PBEsol+D3(BJ) run on As2Ga2In2NP (space group Pm, no. 6) (remark: doubtful: it includes the strain energy of another functional's geometry) finished: formation energy referenced to the Pmn21 phases of InGaNAs and InGaPAs = 25.28 meV/atom